First-principles data

| Crystal | Space group | System | Method | Remark | Result | measured |
|---|---|---|---|---|---|---|
| Hf7C5Cl4 | P-3m1 | wavelength: 555, thickness: 200 | PBEsol, from the optical spectrum | - | plasma energy of the free electrons 2.68 eV | - |
| HfTi2O | Cmmm | - | r2SCAN meta-GGA | - | net magnetic moment 0.0 μB/atom | - |
| C29H4 | P-3m1 | - | r2SCAN+rVV10 | - | net magnetic moment 0.0 μB/atom | - |
| CaTaNbO6 | P3 | - | r2SCANh | - | electronic permittivity 3.89; lowest optical vibration at Γ 88 cm⁻¹; highest vibration at Γ, with the longitudinal shift 801 cm⁻¹ | - |
| Pb7Mn2Si6O21 | R3c | temperature: 300 | Boltzmann equation in r2SCAN | - | mean width of the phonons, as a share of their frequency, in r2SCAN at 300 K 4.2 %; share of the lattice thermal conductivity that is tunnelling between modes in r2SCAN at 300 K 45 % | - |
| Mo2Si2P5 | R3m | - | r2SCAN+D4 | - | shear modulus 46 GPa; Young's modulus 112 GPa | - |
| MgHf3B8 | P6/mmm | spin-orbit: if heavy | Ziman's formula (on r2SCAN's electron-phonon coupling, with PBEsol's spin-orbit correction) | - | rise of the phonon-limited resistivity with temperature at 300 K 0.534 % per K | - |
| MgZr2N3 | Immm | (001) face | r2SCAN meta-GGA | - | surface energy 1.4 J/m2 | - |
| ordered In0.75Al0.25P | P-43m | - | r2SCAN meta-GGA | - | net magnetic moment 0.0 μB/atom | - |
| Ta3CrFe4Sb4 | P-43m | - | r2SCAN meta-GGA | - | formation energy -0.1 eV/atom | - |
| ZnAlNOF6 | P3 | - | r2SCAN+D3 | - | volume 13 Å³/atom | - |
| ilmenite-type MgMnO3 | - | - | Boltzmann equation in r2SCAN+U | - | share of the lattice thermal conductivity that is tunnelling between modes at 300 K by the Boltzmann equation in r2SCAN+U 1.37 %; mean width of the phonons, as a share of their frequency, at 300 K by the Boltzmann equation in r2SCAN+U 0.78 % | - |
| La2OTe4 | Amm2 | - | r2SCAN, from the optical spectrum | - | plasma energy of the free electrons 5.88 eV | - |
| ZrTaAsS | P3m1 | (10-10) surface | r2SCAN+rVV10 | - | surface energy 2.0 J/m2 | - |
| Cs2Pt3HfTe6 | R-3m | (0001) face | r2SCAN+rVV10 | - | ionization energy 3.2 eV | - |
| TbReCo | P3m1 | - | r2SCAN meta-GGA | - | formation energy -0.1 eV/atom | - |
| ordered Ge0.125Si0.875 | P-43m | - | Boltzmann equation in the hybrid HSE06 | - | share of the lattice thermal conductivity that is tunnelling between modes at 300 K by the Boltzmann equation in HSE06 0.34 %; ratio of the best direction's lattice thermal conductivity to the worst's at 300 K by the Boltzmann equation in HSE06 1.00; lattice thermal conductivity in its worst direction at 300 K by the Boltzmann equation in HSE06 70.88 W/(m K); mean width of the phonons, as a share of their frequency, at 300 K by the Boltzmann equation in HSE06 0.30 %; mean lattice thermal conductivity in HSE06 at 300 K 70.9 W/(m K) | - |
| Sr4As2O | I4/mmm | - | r2SCANh | - | net magnetic moment 0.0 μB/atom | - |
| Ta8MoGa2Sn | Cccm | (331) face | r2SCAN meta-GGA | - | work function 4.0 eV | - |
| Zn2SbI | I-42d | - | HSE06+D3 | - | calculated band gap 2.1 eV | - |
| GaAlSb2 | P-4m2 | carriers: electrons | full matrix elements in PBEsol, on HSE06's bands | - | electron mobility from full matrix elements 1300 cm²/(V s) | - |
| Fe3Pd2 | P4/mmm | - | r2SCAN meta-GGA | the magnetic order is undecided | net magnetic moment 1.9 μB/atom | - |
| HgIn2Te4 | P-42m | temperature: 600, bands: hse06, carriers: holes, doping: 19 | AMSET without the carriers' screening of phonons (r2SCAN's bands fitted to HSE06's, with spin-orbit coupling) | - | mobility of holes at 600 K by AMSET 18 cm²/(V s); mobility of holes at 600 K by AMSET along the second-best axis 18 cm²/(V s); share of polar phonons in the pure crystal's scattering of holes at 600 K 91 %; rate at which polar phonons scatter holes in the pure crystal at 600 K 125.4 per ps; mobility with 10¹⁹ holes per cm³ at 600 K by AMSET 16 cm²/(V s); conductivity with 10¹⁹ holes per cm³ at 600 K by AMSET 26 S/cm | - |
| orthorhombic SRO | - | temperature: 300 | Boltzmann equation in PET-OMat, on a structure that the potential relaxed and DFT didn't | without scattering by electrons or spins | mean lattice thermal conductivity at 300 K by the Boltzmann equation in a learned potential 3.57 W/(m K); lattice thermal conductivity in its best direction at 300 K by the Boltzmann equation in a learned potential 3.86 W/(m K); lattice thermal conductivity in its worst direction at 300 K by the Boltzmann equation in a learned potential 3.41 W/(m K); ratio of the best direction's lattice thermal conductivity to the worst's at 300 K by the Boltzmann equation in a learned potential 1.13; mean lattice thermal conductivity with one isotope of each element at 300 K by the Boltzmann equation in a learned potential 3.59 W/(m K); lattice thermal conductivity along a at 300 K by the Boltzmann equation in a learned potential 3.41 W/(m K) | thermal conductivity = 5.97 W/(m K) (perovskite) |
| tin antimonide (SnSb) | R-3m | - | r2SCAN meta-GGA | - | formation energy 0.1 eV/atom | - |
| β-diplatinum silicide | - | (11-21) face | r2SCAN meta-GGA | - | surface energy 1.4 J/m2 | - |
| ZrTiRu4Sn2 | P4/mmm | - | r2SCAN+rVV10 | - | net magnetic moment 0.0 μB/atom | - |
| Zn3As2Se6 | I-43m | temperature: 900, bands: hse06, carriers: electrons, doping: 19 | strained cells' levels (r2SCAN, without spin-orbit coupling) | - | electrons' deformation potential 2.3 eV | - |
| ScNb2MoC3H | R3m | - | r2SCAN meta-GGA | - | formation energy -0.6 eV/atom | - |
| CsAuSi2Br6 | Pa-3 | (111) face | r2SCAN meta-GGA | - | surface energy 0.1 J/m2 | - |
| Sc3S4 | C2/m | (001) face | r2SCAN meta-GGA | - | work function 4.1 eV | - |
| Ag2AlBSe4 | I-4 | (101) face | r2SCAN meta-GGA | - | surface energy 0.3 J/m2 | - |